Relaxed structures from a DFT study of interstitial H near the interface of SiO2 on Si(001)

They can include metastable forms and reference structures, such as a clean host or a free molecule. Learned potentials proposed many of the starting structures, and made any amorphous part.

A periodic cell (H13O172Si332, net moment 1 μB), relaxed in HSE06:
517
Lattice="12.1738 12.1738 0 -12.1738 12.1738 0 -0.3008 0.1299 29.8115" pbc="T T T"
O 0.971 8.331 0.034
O 0.971 20.504 0.036
O 5.985 6.083 0.134
Si -2.801 11.264 0.135
Si 9.373 11.264 0.135
O 5.982 18.258 0.133
O -8.351 13.55 0.256
O 3.825 13.551 0.252
Si 2.466 8.955 0.419
Si 2.465 21.128 0.421
O -1.738 10.117 0.516
O -1.739 22.29 0.516
Si 4.495 5.561 0.649
Si -9.903 13.099 0.572
Si 2.272 13.099 0.569
Si 4.492 17.736 0.649
Si -4.705 6.627 0.697
Si -0.445 7.687 0.657
Si -5.042 10.573 0.657
Si 7.132 10.573 0.657
Si -6.873 14.089 0.726
Si 5.303 14.091 0.721
Si -4.705 18.803 0.703
Si -0.444 19.861 0.66
Si -0.261 3.914 0.769
Si -0.262 16.088 0.769
Si -2.607 3.298 0.929
Si -2.608 15.471 0.931
O -2.303 12.505 1.025
O 9.871 12.505 1.024
Si -9.844 10.983 1.706
Si 2.331 10.983 1.705
Si 3.525 7.345 1.837
Si 3.524 19.519 1.839
Si -1.257 9.441 1.949
Si 1.123 2.437 1.977
Si -0.068 5.878 2.008
Si -4.962 8.597 1.957
Si 7.211 8.598 1.96
Si -6.051 12.252 1.954
Si 6.123 12.254 1.951
Si 1.123 14.61 1.974
Si -0.068 18.052 2.01
Si -1.257 21.615 1.95
Si -3.754 4.979 2.063
Si -7.346 15.916 2.081
Si 4.827 15.916 2.078
Si -3.754 17.152 2.066
Si -2.51 13.577 2.244
Si 9.664 13.578 2.242
Si 0.526 10.418 3.187
Si -7.994 11.561 3.166
Si 4.181 11.562 3.166
Si 0.525 22.593 3.189
Si 2.928 3.147 3.332
Si 1.774 6.647 3.274
Si -6.844 8.014 3.255
Si 5.329 8.014 3.257
Si 2.928 15.321 3.33
Si 1.773 18.82 3.277
Si -1.92 5.563 3.409
Si -3.127 9.098 3.353
Si 9.047 9.098 3.353
Si -5.528 16.463 3.428
Si 6.645 16.464 3.425
Si -1.919 17.736 3.411
Si -0.586 1.783 3.468
Si -4.363 12.865 3.46
Si 7.81 12.865 3.458
Si -0.585 13.957 3.467
Si 1.134 8.551 4.559
Si -7.418 9.806 4.645
Si 4.756 9.806 4.645
Si -8.623 13.399 4.575
Si 3.551 13.399 4.573
Si 1.132 20.725 4.561
Si -1.293 3.682 4.705
Si 2.371 4.923 4.735
Si -6.179 6.184 4.653
Si 5.995 6.183 4.655
Si -3.727 10.964 4.69
Si 8.447 10.964 4.688
Si -0.044 12.111 4.74
Si -1.292 15.855 4.706
Si 2.37 17.095 4.736
Si -0.044 24.286 4.741
Si -2.517 7.349 4.779
Si -4.966 14.661 4.805
Si 7.207 14.662 4.801
Si -2.517 19.523 4.78
Si -0.644 7.976 6.032
Si 2.936 9.158 5.987
Si -5.578 10.372 6.024
Si 6.599 10.37 6.023
Si -10.388 12.788 6.029
Si 1.785 12.788 6.028
Si -6.84 14.012 6.032
Si 5.334 14.013 6.03
Si -0.646 20.149 6.034
Si 2.934 21.333 5.987
Si -3.107 3.078 6.087
Si 0.526 4.311 6.054
Si 4.206 5.533 6.051
Si -4.373 6.74 6.069
Si -1.908 11.559 6.062
Si 10.264 11.56 6.061
Si -3.105 15.251 6.089
Si 0.525 16.484 6.057
Si 4.205 17.708 6.05
Si -4.371 18.913 6.071
Si 1.147 2.462 7.372
Si -3.745 4.907 7.418
Si -0.07 6.139 7.397
Si 3.571 7.356 7.389
Si -4.971 8.563 7.416
Si 7.206 8.561 7.418
Si -1.289 9.758 7.429
Si -9.815 10.969 7.389
Si 2.361 10.969 7.387
Si -6.188 12.199 7.387
Si 5.989 12.199 7.382
Si -2.503 13.407 7.406
Si 9.67 13.408 7.404
Si 1.144 14.633 7.374
Si -7.395 15.854 7.39
Si 4.777 15.855 7.387
Si -3.742 17.08 7.421
Si -0.072 18.312 7.399
Si 3.569 19.531 7.388
Si -1.294 21.932 7.428
Si -0.678 1.865 8.741
Si -1.903 5.526 8.748
Si 4.177 11.575 8.747
Si -4.351 12.817 8.739
Si 7.822 12.816 8.737
Si -0.679 14.036 8.747
Si -9.216 15.256 8.745
Si 2.956 15.257 8.743
Si 1.755 6.727 8.753
Si -6.786 7.943 8.775
Si 5.392 7.938 8.775
Si -3.133 9.148 8.771
Si 0.536 10.396 8.764
Si -8.002 11.577 8.753
Si -5.572 16.448 8.762
Si 6.599 16.451 8.76
Si -1.902 17.699 8.754
Si 1.753 18.904 8.752
Si -3.131 21.319 8.778
Si 0.53 22.571 8.762
Si -1.277 3.697 10.101
Si 2.373 4.902 10.115
Si -2.543 7.308 10.128
Si 1.128 8.549 10.096
Si -7.391 9.771 10.12
Si 4.786 9.768 10.116
Si -3.74 10.999 10.097
Si 8.434 11 10.098
Si -12.25 12.235 10.109
Si -0.073 12.231 10.115
Si -8.615 13.422 10.094
Si 3.567 13.421 10.084
Si -4.941 14.637 10.117
Si 7.231 14.638 10.112
Si -1.277 15.869 10.108
Si 2.368 17.077 10.112
Si -6.184 18.267 10.137
Si 5.982 18.27 10.133
Si -2.538 19.48 10.139
Si 1.119 20.725 10.095
Si -0.704 7.931 11.444
Si 2.957 9.132 11.446
Si -1.916 11.627 11.448
Si 10.258 11.635 11.444
Si -6.785 14.022 11.445
Si 5.389 14.026 11.442
Si 2.943 21.316 11.442
Si -3.112 3.109 11.458
Si 0.565 4.277 11.467
Si 4.172 5.495 11.522
Si -4.363 6.681 11.502
Si -5.564 10.403 11.459
Si 6.609 10.399 11.458
Si -10.435 12.836 11.477
Si 1.755 12.833 11.469
Si -3.113 15.283 11.468
Si 0.564 16.456 11.472
Si 4.163 17.674 11.518
Si -4.356 18.849 11.512
Si -0.699 20.102 11.459
Si -0.047 6.108 12.788
Si -4.99 8.552 12.776
Si 7.191 8.551 12.78
Si -1.344 9.768 12.757
Si -9.849 10.965 12.765
Si 2.333 10.96 12.757
Si -6.176 12.23 12.826
Si 5.997 12.23 12.818
Si -2.495 13.47 12.809
Si 9.676 13.477 12.809
Si -7.374 15.81 12.848
Si 4.8 15.818 12.844
Si -0.053 18.276 12.815
Si -1.343 21.951 12.753
Si 1.176 2.481 12.882
Si -3.733 4.867 12.909
Si 3.546 7.344 12.862
Si 1.201 14.656 12.87
Si -3.73 17.038 12.928
Si 3.52 19.524 12.85
Si -6.807 7.986 14.15
Si -3.188 9.203 14.104
Si 8.988 9.211 14.103
Si 0.504 10.313 14.076
Si -8.036 11.56 14.12
Si 4.141 11.559 14.113
Si 7.825 12.934 14.148
Si 0.492 22.499 14.084
Si -0.687 1.901 14.203
Si -1.824 5.514 14.173
Si 1.719 6.702 14.222
Si 5.395 7.984 14.178
Si -4.342 12.93 14.159
Si -0.655 14.05 14.17
Si -1.831 17.681 14.208
Si 1.722 18.875 14.245
Si -9.138 15.182 14.275
Si 3.045 15.196 14.286
Si -5.602 16.389 14.277
Si 6.572 16.404 14.269
Si -2.456 7.407 15.416
Si -3.806 11.068 15.424
Si 8.374 11.08 15.415
Si -0.096 12.14 15.397
Si -2.426 19.616 15.393
Si -0.101 24.328 15.411
Si -6.198 6.173 15.471
Si 1.058 8.541 15.549
Si -7.406 9.789 15.53
Si 4.778 9.797 15.532
Si -6.244 18.305 15.482
Si -1.28 3.708 15.622
Si 2.429 4.884 15.56
Si -8.581 13.277 15.62
Si 3.589 13.275 15.611
Si -1.191 15.843 15.593
Si 2.502 17.082 15.604
Si 1.028 20.718 15.553
Si 7.134 14.571 15.737
Si -5.011 14.577 15.751
Si -4.234 6.603 16.631
Si 6.445 10.945 16.746
Si -1.889 11.431 16.703
Si 10.278 11.443 16.713
Si -9.348 9.346 16.8
Si 2.844 9.358 16.803
Si -5.739 10.933 16.757
Si -10.395 12.27 16.796
Si 1.776 12.273 16.785
Si -3.206 15.735 16.825
O -3.57 17.341 16.842
Si -3.308 3.563 16.875
Si 0.643 4.305 16.912
Si -0.921 8.457 16.868
Si 0.69 16.487 16.93
Si -0.952 20.641 16.89
Si 4.208 5.554 16.957
Si -6.635 13.225 16.994
Si 5.528 13.22 16.985
Si 4.316 17.752 17.002
O -3.893 5.077 17.11
O -1.43 9.954 17.234
Si -4.759 18.385 17.249
O -9.848 10.814 17.302
O 2.325 10.821 17.303
O -1.453 22.14 17.256
O 0.378 5.754 17.602
H -7.498 16.488 17.643
O 0.315 17.916 17.604
H 4.801 16.523 17.696
O -4.259 19.858 17.794
O -4.332 7.642 17.884
H -2.126 12.317 17.873
H 10.029 12.334 17.876
O 3.111 8.435 18.143
O 6.894 10.182 18.143
O 3.079 20.589 18.138
O 1.04 3.323 18.154
O -5.301 10.165 18.153
O -10.899 12.922 18.198
O 1.262 12.942 18.175
O 1.074 15.523 18.189
O -2.969 3.116 18.413
O -0.832 7.835 18.374
O -2.998 15.367 18.406
H -5.458 17.745 18.389
O -0.836 20.024 18.394
Si 4.17 7.289 18.612
Si 4.153 19.474 18.642
Si -0.481 6.339 18.834
Si -5.146 8.687 18.796
Si 7.071 8.696 18.752
O 5.596 8.034 18.862
Si -0.497 18.527 18.854
Si 1.583 2.085 19.031
O -1.823 5.472 18.991
O -6.631 8.076 18.953
Si 1.592 14.254 19.037
O -1.855 17.698 19.077
Si -7.574 13.512 19.207
Si 4.609 13.495 19.203
O 3.201 14.34 19.238
O -8.98 14.362 19.23
Si -2.519 4.147 19.588
Si -2.52 16.337 19.618
O -7.866 12.024 19.819
O 4.322 12.005 19.813
O 3.763 6.727 20.102
O 3.728 18.888 20.119
O 0.397 6.327 20.169
O -4.338 8.833 20.182
O 7.853 8.827 20.155
O -6.551 14.291 20.194
O 5.635 14.274 20.185
O 0.419 18.515 20.164
O 0.78 1.978 20.432
O -3.774 4.632 20.45
O 0.785 14.128 20.435
O -1.405 15.557 20.442
O -1.423 3.397 20.467
O -3.774 16.776 20.505
H -10.046 10.991 20.611
H 2.131 10.998 20.612
O -6.087 17.9 20.846
O 6.079 17.906 20.803
H 2.405 7.949 21.038
O -3.466 11.147 21.135
O 8.723 11.138 21.126
Si -8.719 11.391 21.071
Si 3.462 11.389 21.069
O -1.593 13.038 21.14
O 10.59 13.039 21.138
O -4.182 13.638 21.104
O 8.001 13.63 21.101
H 2.412 20.133 21.067
Si -0.643 2.192 21.168
Si -0.638 14.355 21.165
Si 4.704 6.356 21.389
Si 4.705 18.53 21.382
Si -4.91 4.917 21.533
Si -4.054 9.693 21.521
Si 8.129 9.684 21.501
Si -5.637 14.187 21.523
Si 6.549 14.188 21.514
Si 0.538 6.952 21.646
Si -4.914 17.076 21.58
Si 0.549 19.124 21.65
O 1.723 8.042 21.708
O -7.957 10.113 21.702
O 4.215 10.109 21.706
Si -3.068 12.609 21.664
Si 9.116 12.602 21.659
O 1.723 20.225 21.729
O -0.84 7.669 22.055
O -5.478 15.67 22.144
O 6.711 15.682 22.106
O -0.836 19.825 22.063
O -7.134 7.699 22.201
O 5.032 7.698 22.211
O -8.844 12.525 22.222
O 3.348 12.531 22.213
O 3.98 5.235 22.294
O -5.448 9.794 22.314
O 6.728 9.785 22.284
O 4.008 17.406 22.303
O -2.975 9.024 22.493
O -2.976 21.178 22.479
O 0.788 5.696 22.631
Si -6.938 9.252 22.597
Si 5.241 9.252 22.594
O -6.331 13.233 22.641
O 5.857 13.247 22.645
O 0.806 17.86 22.624
O -0.404 2.656 22.698
O -0.403 14.829 22.691
O -4.41 5.812 22.785
O -4.412 17.975 22.826
O -2.209 4.57 23.2
Si -1.785 8.237 23.215
Si -7.852 13.309 23.22
Si 4.334 13.312 23.218
O -8.279 14.859 23.174
O 3.902 14.861 23.177
O -2.193 16.75 23.206
Si -1.784 20.406 23.215
O -3.135 12.697 23.28
O 9.045 12.682 23.275
Si 3.868 4.237 23.563
Si 3.886 16.411 23.571
Si -1.174 3.509 23.836
Si -1.161 15.682 23.836
Si -3.22 5.642 23.866
Si -3.205 17.813 23.888
O -2.442 7.035 24.084
O -2.437 19.211 24.098
Si 1.076 5.312 24.162
O -0.906 9.149 24.229
O -7.177 9.417 24.197
O 5.016 9.426 24.195
Si 1.091 17.485 24.159
O -0.913 21.331 24.224
O 2.453 4.506 24.274
O 2.471 16.687 24.28
O -0.868 12.416 24.483
O 11.309 12.42 24.483
Si -2.318 13.109 24.602
Si 9.855 13.104 24.598
O -7.135 16.709 24.646
O -2.075 2.519 24.734
O -0.089 4.324 24.712
O -7.937 12.635 24.696
O 4.239 12.633 24.692
O -2.062 14.696 24.738
O -0.07 16.491 24.708
O 5.052 16.7 24.66
O 1.147 6.664 25.025
O -10.476 11.997 24.984
O 1.697 11.998 24.978
O 1.147 18.84 25.018
O 4.803 7.063 25.159
O 4.806 19.228 25.161
O -3.76 5.113 25.284
O -3.728 17.273 25.307
Si -6.738 8.508 25.468
Si 5.441 8.513 25.468
O -5.115 8.504 25.633
O 7.063 8.501 25.638
Si -11.949 12.155 25.629
Si 0.225 12.153 25.627
Si 4.95 5.614 25.849
Si -0.995 9.369 25.839
Si -9.088 12.279 25.778
Si 3.086 12.281 25.772
Si -0.997 21.545 25.836
O -3.1 12.634 25.909
O 9.073 12.625 25.905
Si 4.953 17.784 25.858
O -2.582 9.411 26.119
O -2.582 21.586 26.122
O -0.244 10.741 26.302
O -0.246 22.916 26.302
Si 1.13 7.37 26.473
O 2.266 8.52 26.508
Si 1.129 19.544 26.468
O 2.265 20.693 26.509
O 0.322 1.304 26.6
O -0.298 8.127 26.629
Si -4.097 9.269 26.642
Si 8.078 9.268 26.646
O 0.322 13.476 26.597
O -0.299 20.301 26.621
O -5.884 5.729 26.741
O -8.868 11.006 26.741
O 3.302 11.008 26.737
O 2.913 13.567 26.747
O -5.88 17.902 26.722
Si -4.412 5.075 26.754
O 3.695 5.218 26.764
O -4.698 10.762 26.831
O 7.474 10.76 26.835
O -9.26 13.565 26.754
Si -4.41 17.244 26.763
O 3.693 17.389 26.768
O -7.361 8.985 26.888
O 4.814 8.992 26.885
Si -3.878 12.104 27.2
Si 8.296 12.103 27.199
O -4.71 15.73 27.217
O 7.474 15.732 27.21
Si -8.856 9.481 27.266
Si 3.318 9.484 27.264
Si -10.609 14.098 27.483
Si 1.565 14.097 27.48
O 1.76 3.545 27.636
O 1.407 6.2 27.577
O 1.757 15.717 27.637
O 1.402 18.372 27.571
Si 2.496 5 27.812
O -3.446 5.888 27.773
O -4.881 13.217 27.779
O 7.296 13.22 27.774
Si 2.491 17.173 27.813
O -3.454 18.057 27.79
O -4.005 8.478 28.045
O -4.003 20.652 28.05
O -2.84 11.733 28.381
O 9.334 11.733 28.381
Si -4.879 14.692 28.433
Si 7.298 14.696 28.427
Si -3.435 7.159 28.809
Si -3.436 19.334 28.818
O -9.166 9.386 28.853
O 3.008 9.389 28.852
O -10.889 13.393 28.914
O 1.287 13.388 28.91
H -0.164 4.276 29.17
H -6.132 10.489 29.228
H 6.042 10.486 29.229
H -0.167 16.452 29.17
O 3.18 5.172 29.272
O -1.91 7.43 29.35
O -6.272 14.766 29.269
O 5.904 14.769 29.263
O 3.172 17.349 29.274
O -3.613 14.991 29.382
O 8.562 14.994 29.379
O -1.909 19.603 29.352
